Simulation summary

According to ωB97X-D3(BJ), the first-order saddle point on the gas-phase ligand-exchange pathway from AlF₃ + BBr₃ to AlBrF₂ + BBr₂F (step 2 of the 2-step path with 2S+1 = 1) has a B-F distance (bond that the reaction forms) of 1.45 Å and a B-F Mayer bond order (bond that the reaction forms) of 0.80.